DFT results

Compound	Symmetry	Case	Theory	Remark	Result
initially bare CoSi2(111), ending in a Si-Co-Si trilayer, after adsorbing 0.9 F per nm²	-	reaction HF(g) → F(surface) + 1/2 H2(g), in-plane supercell area: 1.10 nm2	RPBE//r2SCAN+rVV10	not checked against measurements	mean energy of reaction for building up this coverage from zero -0.76 eV
freestanding monolayer h-BN with In substituted at the N site	-	-	rev-vdW-DF2	a further charge may be stable	charge state with the lowest formation energy at midgap E_F 0.00 e
gaseous SeO2F2⁻	-	doublet, anion of: difluorodioxoselenium	ωB97X-D3(BJ)	-	Hirshfeld charge q(Se) 0.51 e; net charge on each O atom from Hirshfeld population analysis -0.43 e; net charge on each F atom from Hirshfeld population analysis -0.32 e; net Hirshfeld spin population at the Se site 0.35; per-atom O Hirshfeld spin population 0.15; per-atom F Hirshfeld spin population 0.17
the gas-phase dissociation InBr3(CO) → InBr3 + CO	-	-	ωB97M-V//ωB97X-D3(BJ)	not checked against measurements	ΔE_diss(0 K) 0.29 eV
the aqueous oxidation of the Si-Si bond of SiH-Si under the dimer of a nine-atom cage cut from Si(100) and capped with H (a cluster model of silicon) by HO2⁻	-	3 further explicit waters, etchant at 1 mol/L, multistep oxidation	ωB97M-V/C-PCM//B3LYP-D4	this method missed its lab check; the change with temperature is unreliable	log10 of the reaction rate per bond in 1/s from the Eyring equation at 80 °C with 1 M etchant 5.4
SiHF2-GeH3 + H2O2 reaction in water (Si–Ge bond oxidation, cluster model of SiGe)	-	extra explicit H2O: 3, etchant: 1 mol/L, reaction type: multistep oxidation	ωB97M-V/C-PCM//B3LYP-D4	this method missed its lab check; the change with temperature is unreliable; ωB97M-V's barriers for Ge and SiGe are far above those from measured etch rates	log10 of the reaction rate per bond in 1/s from the Eyring equation at 80 °C with 1 M etchant 1.3
diamond cubic Si	-	interstitial Os, net magnetization 1 μB (q = +1), 2 μB (q = 0)	DD-r2SCAN	-	mass-weighted displacement ΔQ between charge states +1 and 0 0.58 amu^½ Å; largest shift in atomic position between the relaxed +1 and 0 charge states 0.03 angstrom
ferroelectric TaLiO3	R3c	substitutional N impurity at the O site	DFT (r2SCAN)	-	Bader charge of the N atom in charge state +5 0.52 e; Bader charge of the N atom in charge state +4 0.12 e; Bader charge of the N atom in charge state +2 -0.57 e; Bader charge of the N atom in charge state -1 -1.60 e